Simulation summary

compound  system  theory  remark  result
the reaction Ru(EtCp)* → Ru* + (EtCp)* on Ru(10-11)  -  r2SCAN+rVV10//rev-vdW-DF2  this method puts whole depositions too far uphill  reaction energy E_rxn, non-interacting separate adsorbates -0.15 eV
amorphous SiN:H containing 20 at.% hydrogen (modeled as Si44N62H26)  reaction Si-H + H2S → Si-SH + H2 of one molecule with one Si-H bond, a single 1.48 Å bond taken as typical, Si under attack has 1 Si–H and 3 Si–N bonds, leaving H is bonded to 1 Si  r2SCAN on r2SCAN+rVV10 geometries  the same calculation in r2SCAN+rVV10 missed its lab check on reaction energies; the glass is a bond-switching model  reaction energy (relative to the gas-phase molecule and pristine glass, by-product in the gas phase, negative if exothermic) 0.11 eV